BeZn2 in P4/mmm, (110) surface, slab: large by BEEF-vdW, on RPBE's structures (remark: relaxed again to a volume 9% larger than its try's) => Cl adsorption energy (BEEF-vdW) -1.84 eV, BEEF-vdW adsorption energy of OH -1.55 eV, ΔE_Cl* − ΔE_OH* (BEEF-vdW) -0.28 eV
ReAl6 in Cmcm, (111) surface, slab: large by BEEF-vdW, on RPBE's structures => Cl adsorption energy (BEEF-vdW) -1.64 eV, BEEF-vdW adsorption energy of OH -1.62 eV, ΔE_Cl* − ΔE_OH* (BEEF-vdW) -0.02 eV
Ni4Al3Si (10-11) surface in R3, rhombohedral, slab: large by BEEF-vdW, on RPBE's structures => Cl adsorption energy (BEEF-vdW) -1.57 eV, BEEF-vdW adsorption energy of OH -1.08 eV, ΔE_Cl* − ΔE_OH* (BEEF-vdW) -0.49 eV